Calculated properties

PBEsol predicts that CdInLiSe3 in Cm (biaxially strained by +2.4% in the (001) plane) has a volume of 27.0 Å³/atom.